Computed values

Zr₃S₂Se₄ in P3m1; MACE-MPA-0+D3(BJ) (machine-learned potential); formation enthalpy: -1.45 eV/atom
MoPt₂Se₄STe in P1; MS-B86bl (remark: doubtful: it includes the strain energy of another functional's geometry); formation enthalpy: -0.25 eV/atom
CdSbTe₂Cl in C2/m; DFT-PBEsol; formation enthalpy: -0.40 eV/atom
ZrRh₃Zn₂ intermetallic in P-3m1; DFT (r2SCAN); formation enthalpy: -0.72 eV/atom
Si4Se3S in P1; hybrid DFT (HSE06) (remark: doubtful: it includes the strain energy of another functional's geometry); formation enthalpy: -0.36 eV/atom
K₂Li₄LuScSb₄ in C2/m; MS1 (remark: doubtful: it includes the strain energy of another functional's geometry); formation enthalpy: -0.73 eV/atom
Sc₃AsS in P2₁/m; r²SCAN+rVV10 (remark: doubtful: it includes the strain energy of another functional's geometry); formation enthalpy: -1.52 eV/atom
lanthanum indium scandium oxide (La₅InSc₂O₁₂) in P1; hybrid DFT (HSE06); formation enthalpy: -3.37 eV/atom
LaInZnTe₂Se in Pm; DFT-PBEsol; formation enthalpy: -0.84 eV/atom
calcium gold germanide (Ca₃Au₄Ge₂) in C2/m; WC (remark: doubtful: it includes the strain energy of another functional's geometry); formation enthalpy: -0.73 eV/atom
Pb3SnS3Se in R3m; DFT-PBEsol; formation enthalpy: -0.53 eV/atom
InGeTe₃ in P-31m; DFT (LDA); formation enthalpy: -0.15 eV/atom
La₆In₂Al intermetallic in P-62m; PET-MAD-S 1.6 (machine-learned potential); formation enthalpy: -0.41 eV/atom
HfPd₂Cu intermetallic in Pmmn; r²SCAN+SOC (remark: doubtful: it includes the strain energy of another functional's geometry); formation enthalpy: -0.63 eV/atom
strontium copper gallium germanide (Sr₂Cu₃Ga₄Ge) in P-4m2; r²SCAN+SOC (remark: doubtful: it includes the strain energy of another functional's geometry); formation enthalpy: -0.35 eV/atom
magnesium lead selenide (MgPb₄Se₅) in C2/m; DFT (r2SCAN); formation enthalpy: -0.81 eV/atom
Cd₂Al₈As₇PS₂ in Pm; MS0 (remark: doubtful: it includes the strain energy of another functional's geometry); formation enthalpy: -0.67 eV/atom
magnesium palladium platinum boride (Mg₂Pd₂Pt₄B) in I4/mmm; optB86b-vdW (remark: doubtful: it includes the strain energy of another functional's geometry); formation enthalpy: -0.65 eV/atom
wolframite InNbO₄; DFT-PBEsol; formation enthalpy: -2.33 eV/atom
vanadium molybdenum selenide (V₂MoSe₆) in C2/m, two-dimensional crystal, layer number N = 1; HSE06+D3(BJ) (remark: doubtful: it includes the strain energy of another functional's geometry); formation enthalpy: -0.54 eV/atom
Li₂AcBS₄ in I-42m; r²SCAN+D3(BJ)-ATM; formation enthalpy: -1.62 eV/atom
ordered BiSbSTe₁.₅Se₀.₅ in Cm; rev-vdW-DF2; formation enthalpy: -0.24 eV/atom
ZrSn2Se6 in P-31m, sheet, 1 layer; DFT (LDA) (remark: doubtful: it includes the strain energy of another functional's geometry); formation enthalpy: -0.54 eV/atom
uranium copper arsenide (UCuAs₂) in P4/nmm; hybrid DFT (HSE06) (remark: doubtful: it includes the strain energy of another functional's geometry); formation enthalpy: -0.85 eV/atom
scandium silver aluminum germanide (Sc₃AgAl₃Ge₂) in P-62m; DFT (LDA) (remark: doubtful: it includes the strain energy of another functional's geometry); formation enthalpy: -0.64 eV/atom
Mg₃RuRh₂Sn₃ intermetallic in P-62m; PET-OMat-S (machine-learned potential); formation enthalpy: -0.37 eV/atom
cadmium mercury telluride (CdHg₂Te₃) in I-4m2; PET-OMAD-S (machine-learned potential); formation enthalpy: -0.21 eV/atom
CaMg4Sn3 in P4/mmm; MS-PBEl (remark: doubtful: it includes the strain energy of another functional's geometry); formation enthalpy: -0.30 eV/atom
ordered Rb₂.₅K₀.₅MoSe₄ in P-42m; MACE-MPA-0 (machine-learned potential); formation enthalpy: -0.88 eV/atom
nickel aluminum selenide (Ni₅AlSe₂) in I4/mmm, two-dimensional crystal, layer number N = 1; HSE06+D3(BJ) (remark: doubtful: it includes the strain energy of another functional's geometry); formation enthalpy: -0.34 eV/atom
ordered Nb₃Sn₀.₅Ge₀.₅C in Amm2; MS-B86bl; formation enthalpy: -0.52 eV/atom
MgAg2TeSe4 in Imma; DFT-PBEsol; formation enthalpy: -0.32 eV/atom